Calculated properties

TASK run on O vacancy with 2 N in place of 2 O beside it near the interface of Al2SiO5 on GaN(0001), 0.8 Å into amorphous Al2SiO5 from interface 1 (Ga face, (0001), of GaN) (remark: one site in one model; includes a wider rearrangement of the stack; its depth differs with its charge; the same calculation in HSE06 missed its lab check) finished: ε(0/-1) − E_VBM, GaN = 2.21 eV, ε(-1/-2) − E_VBM, GaN = 2.27 eV
HISS run on O on N's site with added H near the interface of Al2O3 on GaN(0001), d = 6.2 Å into GaN, interface 2: N-polar GaN(000-1)/Al2O3 (remark: one site in one model; the passivant doesn't stay bonded at the defect; the same calculation in HSE06 missed its lab check) finished: ε(+2/0) − E_VBM, GaN = 2.68 eV
TASK run on near-interface V_N, Si3N4 on the polar faces of GaN, 6.0 Å into GaN from interface 2, N-face GaN (000-1) / Si3N4, 4-fold Ga coordination (remark: one site in one model; a metastable level in HSE06; the same calculation in HSE06 missed its lab check) finished: ε(+3/+2) − E_VBM, GaN = 0.00 eV
HISS run on near-interface V_N, SiO2 on the polar faces of GaN, 0.7-Å depth in GaN relative to interface 2, (000-1) (N-polar) GaN face adjoining SiO2, bonded to 3 Ga plus 1 Si atoms (remark: one site in one model; a metastable level in HSE06; the defect moves or rebonds away from this site; the same calculation in HSE06 missed its lab check) finished: ε(+2/+1) − E_VBM, GaN = 0.51 eV